Calculated properties

At the RPBE//r2SCAN+rVV10 level, the etch step *GaCl2 + HF(g) → *GaCl2-F + H (on 1 N) (HF splitting its H-F bond) on GaN(0001), with three Cl for every four top Ga atoms (1.05 nm² cell) (remark: not checked against measurements; a barrierless path may exist; a higher saddle may lie on the way; other bonds change too; the polar slab has an unscreened field; the product isn't quite the equation's; the saddle covers only a later part of the step; the saddle covers only part of the step) shows a reverse activation barrier, Ea,rev of 0.64 eV.
At the PBEsol on r2SCAN+rVV10 geometries level, perovskite (SrTiO3)_8 containing 3 Sr-site La and 3 Ti-site Al (one quasi-random cell, stress-free, space group P1, pseudocubic axes a ≤ b ≤ c) (remark: this method missed its lab check) shows an optical relative permittivity parallel to a of 5.53, a relative permittivity at optical frequencies for E ∥ b of 5.60 and an ε∞ (E ∥ c) of 5.49.
According to RPBE on rescaled rev-vdW-DF2 geometries, atomic P on the Al-terminated θ-CuAl2(001) surface (1.4 P atoms/nm², most stable site) (remark: the same calculation in rev-vdW-DF2 missed its lab check on pure metals) has a binding energy of P to the surface with respect to gaseous PH3 minus 3/2 H2 (negative when exothermic) of -1.14 eV.
According to HSE06 on r2SCAN+rVV10 geometries, a freestanding (001)-oriented ZrO2 thin film 3 cation layers thick, cut from the ferroelectric orthorhombic Pca2_1 phase (polar axis c, bare, faces named by its polarization as cut) (remark: not checked against measurements; the film left that phase as it relaxed, and what it became depends on the search) has a slab energy in excess of the bulk crystal divided by the total area of both surfaces of 1.260 J/m^2, a ΔE_tot w.r.t. the bulk P21/c phase of 762.5 meV per cation and a vacuum level on the side the polarization points toward minus that on the opposite side of -0.01 eV.
According to rev-vdW-DF2, monolayer BN on a polar monolayer of CuBiP2Se6 (√7×√7 on 1×1 cells, rotated by 19°, the polar layer strained to fit, the polar layer's dipole towards BN, which lies on its side with the Cu) (remark: not checked against measurements) has a binding energy between the layers of 16.09 meV/Å^2, a spacing of the atomic planes bounding the van der Waals gap of 3.420 Å and an electrostatic potential difference (top vacuum minus bottom vacuum) of 0.479 V.
At the r2SCAN level, an interstitial O2 in amorphous InGaZnO_x (In:Ga:Zn = 3:2:1) (at a site beside a void where it rests at charge 0 as a triplet O2 molecule, with O bonded to In at 2.63 Å, and O bonded to no metal) (remark: a learned potential made the glass; not checked against measurements, and a related check on crystals missed; one site in one model) shows a (0/2−) transition level below the conduction band of 0.32 eV, a (0/−) acceptor level below the conduction band of 0.66 eV and a (−/2−) double acceptor level below the conduction band of -0.02 eV.
According to r2SCAN, vacancy-mediated Mo self-diffusion in molybdenum mononitride (MoN) [No. 62] (self-diffusion, axes b < c < a, rich limits set by the pure elements or spontaneous vacancies, ignoring other compounds) (remark: this method missed its lab check; the perfect host can distort, which makes this less sure; a lower path may be missing; diffusion in real samples may be far faster) has an Ea for diffusion, equilibrium cv, Mo-rich of 3.66 eV and an Ea for diffusion, equilibrium cv, N-rich of 2.63 eV.
According to r2SCAN+rVV10, a shorted capacitor of monoclinic (P21/c) HfO2 (001) between Si-ended CoSi2(001) electrodes (8 cation planes thick, clamped to the polar phase's lattice, twofold axis a along the polar phase's long axis, fluorite-type CoSi2 strained to fit the film, abrupt single-domain model, planes counted from an interface, mean of both sides) (remark: not checked against measurements; the electrode is strained by up to 5.6%) has a layer-projected DOS at the Fermi energy, cation layer 1 of 0.0975 per eV per cation, a layer-projected DOS at the Fermi energy, cation layer 2 of 0.00615 per eV per cation, a layer-projected DOS at the Fermi energy, cation layer 3 of 0.00040 per eV per cation and a layer-projected DOS at the Fermi energy, cation layer 4 of 2.7e-05 per eV per cation.
According to LDA, polar orthorhombic (space group No. 29) Hf0.5Zr0.5O2 co-substituted with Al (6.25% of cation sites) and Ga (6.25% of cation sites) plus compensating O-site vacancies (3.12% of O sites) (stress-free, one quasi-random Hf14Zr14Al2Ga2O62 cell, uniform polarization reversal with oxygen crossing the cation planes, through Pbcm) (remark: the same calculation in r2SCAN+rVV10 missed its lab check; the polar phase is strongly distorted; includes an atom's hop to another site; real films switch at far lower fields) has an intrinsic Ec from the steepest slope of the path (forward) of 22.8 MV/cm and an Ec,int from the path's maximum slope, backward direction of 13.8 MV/cm.
At the B3LYP-D4/C-PCM with no outer waters level, the [RuO3(OH)2]²⁻ anion in water (trigonal bipyramidal, triplet) shows a Ru–O_oxo distance of 1.753 Å and a bond distance between ruthenium and the hydroxyl oxygen of 2.051 Å.
According to r2SCAN-D4//ωB97X-D3(BJ), the gas-phase dissociative electron attachment e⁻ + SiMe3(SH) → SiMe2(SH)⁻ + CH3 (remark: not checked against measurements) has a thermochemical reaction threshold ΔE(0 K) of 2.33 eV.
According to PBE0-D3(BJ)//ωB97X-D3(BJ), gaseous Mg(OH) (name: hydroxomagnesium) (remark: not checked against measurements) has a vertical IP of 7.62 eV, an adiabatic ionization energy (AIE) of 7.54 eV, a vertical electron affinity of 1.02 eV, an adiabatic EA of 1.11 eV and an anion VDE of 1.15 eV.
At the r2SCAN+rVV10 level, a 4-layer stack of GaSe in AbbA BccB CaaC AbbA stacking (sites lettered from the bottom, anions in capitals) shows a lattice parameter fixed to that of the isolated monolayer of 3.751 Å.
At the PBEsol on r2SCAN geometries level, [100](001) slip in nickel disilicide (NiSi2) [No. 225] (between atomic planes 1.31 Å apart, under 2% tensile biaxial strain in the plane) (remark: not checked against measurements) shows an unstable stacking energy, atoms relaxed only perpendicular to the fault plane of 1505 mJ/m².
According to r2SCAN+rVV10//rev-vdW-DF2, the reaction TaHCp2* → TaCp2* + H* on Si-terminated TaSi2(10-12) (remark: this method puts whole depositions too far uphill) has a reaction energy with each species adsorbed separately of 0.12 eV.
At the r2SCAN on r2SCAN+rVV10 geometries level, an O atom (in ClH2OSi; bonded to H and Si; accepting an H bond from O, donating an H bond to O) of the adsorbed product of the step O-SiHCl2* + H2O → O-SiHCl(OH)* + HCl (earlier: SiHCl3 binds at O-H and loses Cl as HCl) on α-cristobalite SiO2(101) surface with 4.9 single silanol groups per nm² (coverage 0.61 per nm²) (remark: the product may have lower forms) shows a net Bader charge of the oxygen atom in the ground state of -1.46 e, an atoms-in-molecules (AIM) charge on O with the core vacancy present and its charge counted of -0.92 e and a screening electrons gained by the adsorbate with the core hole (Bader count, which overstates charge transfer) of 0.14.
At the r2SCAN+rVV10 level, octafluorocyclobutane adsorbed on bare bixbyite In2O3(111) (coverage 0.56 per nm², intact) shows an adsorbate net charge from Bader analysis of -0.04 e and a shift in the local vacuum level above the surface upon adsorption of -0.31 eV.
At the r2SCAN level, La,W:HfO2, orthorhombic Pbcn, 6.25% La + 3.12% W on cation sites (stress-free, one quasi-random Hf29La2WO64 cell) (remark: not checked against measurements) shows an energy difference from the polar Pca2_1 phase, E − E(Pca2_1) of 12.8 meV per formula unit.
At the HSE06 on r2SCAN geometries level, an O vacancy holding one H (charge 0; as H on metal; the missing O was bonded to 4 Zn; nearest metals Zn at 1.5 Å, Zn at 2.3 Å, Zn at 2.9 Å, Zn at 3.1 Å and Zn at 3.2 Å) in non-crystalline In–Ga–Zn oxide with [In]:[Ga]:[Zn] = 1:1:4 (remark: not checked against measurements; a learned potential made the glass; it may ionize in a larger cell; this form is never the stable one in HSE06) shows an rms EPR linewidth ΔB_rms (whole pattern, In, Ga and H hyperfine structure) of 5.7 mT, a second-moment width √M2 of the full In, Ga and H ESR hyperfine envelope omitting the nucleus with the largest share of M2 of 4.8 mT and a spin delocalization (participation ratio, fraction of the ~160-atom cell) of 0.043.
At the optB86b-vdW on r2SCAN geometries level, Al migration by the vacancy mechanism in NbN [P-6m2] (on N's site, paired with a vacancy of N) (remark: not checked against measurements; an upper bound; activation energies built on it missed their lab check) shows an Em in the (001) plane of 3.15 eV, an Em (3D), upper bound of 5.24 eV and a maximum saddle-point energy of the dopant-moving jumps, with the lowest dopant–vacancy pair as zero of 0.84 eV.
According to vdW-DF2, XeF2 adsorbed on the clean NiAl(110) surface (coverage 1.08 per nm², reacted: split into Xe (unbound) and 2 × F (on Al), 2 Xe-F bonds opened) has a min. d(F–Al), adsorbate F to surface Al of 1.89 Å.
According to r2SCAN+rVV10, HfF4 adsorbed at the bare (001) face of β-Mo2N (coverage 0.69 per nm², intact) (remark: this method missed its lab check; the surface is metastable, as it has a lower form) has an adsorption energy (negative if bound) of -3.05 eV.
According to ωB97M-V//r2SCAN+rVV10, the reaction O-H* + HfCp(NMe2)3 → O-Hf(C5H5)(NMe2)2* + HNMe2 (HfCp(NMe2)3 = (cyclopentadienyl)tris(dimethylamido)hafnium) at a full inhibitor layer of methanethiol (bound by MeSH + OH* → CH3S* + H2O; 3.3 per nm²) on amorphous HfO2 with 6.7 OH per 100 Å² of surface (1.19 nm² cell) (remark: not checked against measurements; a spectator ligand has slipped on or left its metal; one patch of a glass that a learned potential made; the top may be a constrained point on the way into the layer) has an ETS relative to the separated reactants of 0.76 eV, a reaction barrier from the adsorbed state of 1.93 eV and a shift of the transition-state energy by the inhibitor, inhibited less uninhibited surface, each at its best site of 2.57 eV.
According to CCSD(T)//ωB97X-D3(BJ), the gas-phase DEA reaction e⁻ + SH → S + H⁻ (remark: not checked against measurements) has a thermochemical reaction threshold ΔE(0 K) of 2.87 eV.
According to HSE06 on r2SCAN+rVV10 geometries, monoclinic (P21/c) HfO2 with Ba on 3.12% of the cation sites and compensating vacancies on 1.56% of the O sites (clamped to the polar phase's (001) plane at +2% biaxial strain, in its own lowest orientation, one quasi-random Hf31BaO63 cell) (remark: not checked against measurements) has a top of the occupied states relative to that of the polar orthorhombic Pca2_1 film, anion-aligned of 0.02 eV and an E_CBM − E_CBM(polar Pca21 film), aligned at the anions of 0.29 eV.
At the scalar-relativistic r2SCAN level, an isolated Sc⁰–Pd⁰ atom pair (lowest electronic state found, head-on collision, by centre-of-mass energy) (remark: not checked against measurements) shows an apsis of the collision at 1 eV of 1.647 Å, an apsis of the collision at 3 eV of 1.581 Å, an apsis of the collision at 10 eV of 1.444 Å, an apsis of the collision at 30 eV of 1.261 Å, an apsis of the collision at 100 eV of 1.022 Å and an apsis of the collision at 300 eV of 0.806 Å.
At the CCSD(T)//PBE0-D3(BJ) level, the gas-phase reaction ZnCl(OSiH3) → Zn(OSiH3) + Cl shows a reaction enthalpy for bond cleavage at 298 K of 436.3 kJ mol⁻¹.
According to rev-vdW-DF2, the reaction Al(Me-amd)I2* → AlI2* + Me-amd* on Al/Co-terminated CoAl(110) (Me-amd: N,N'-dimethylacetamidinate) (remark: this method missed its lab check; an adsorbate has partly split; close to its periodic image, so may depend on the cell's size; only an estimate, as no saddle converged; further bonds break past the saddle) has an activation energy from the adsorbed reactant of 2.65 eV.
At the rev-vdW-DF2//r2SCAN+rVV10 level, the reaction ZrCl2* + F* + SiCl4(g) → ZrCl3* + SiFCl3(g) at a top Zr atom (originally bonded to already come out onto the surface, 6.4 Å from its site, and has 6 F) on fluorinated monoclinic ZrO2(-111) surface at a F coverage of 18.0 nm⁻² (in a rebuilt form of the surface, 1.33 nm² cell) (remark: not checked against measurements; the surface has many rebuilt forms, and lower ones may exist; the surface is metastable, as it has a lower form) shows a ligand-uptake reaction energy of -0.22 eV.
At the HSE06-D3(BJ)//r2SCAN+rVV10 level, the etch step (*Ge)(*Si)(*SiCl)GeCl + HCl(g) → (*Si)(*SiCl)GeCl2 + *GeH (HCl breaking the Ge-Ge back bond) on Cl-covered Si0.5Ge0.5(100) surface (2×1, 1 Cl on each dimer atom) (at the Ge that starts bonded to Cl at 2.16, Si at 2.40, Si at 2.47 and Ge at 2.44 Å, whose 2.44 Å bond breaks, 1.22 nm² cell) (remark: not checked against measurements; one random arrangement of the alloy) shows an E_ads of the reactant (negative if bound) of -0.17 eV and a reaction energy ΔEr (product relative to isolated reactants) of 0.64 eV.
According to HSE06 on r2SCAN geometries, N-doped SiGe (F-43m, 7.3×10²⁰ cm⁻³, 3.12% of Ge sites substituted) (ordered alloy, periodic array of neutral dopants, at the undoped r2SCAN lattice, site symmetry 3m, no spin-orbit coupling) (remark: not checked against measurements) has an EV(doped) − EV(undoped) with the host cores aligned of -0.047 eV, a fraction of spectral weight preserved at the valence band edge of 88 %, a fraction of the valence band edge state on nitrogen of 1.5 % and an Ev(minority spin) − Ev(majority spin) of -0.020 eV.
At the HSE06 level, molecular O2 at an interstitial site in a-In-Ga-O (In:Ga atomic ratio 3:1) (at a site beside a void where it rests at charge 0 as a triplet O2 molecule, with O bonded to no metal, and O bonded to In at 2.49 Å, Fermi level at the conduction band minimum, against O2 gas) (remark: a learned potential made the glass; not checked against measurements, and a related check on crystals missed; without dispersion; one site in one model) shows an E_f (q = 0) of 1.19 eV, an E_f (q = -1) of 0.92 eV and an E_f (q = -2) of 0.99 eV.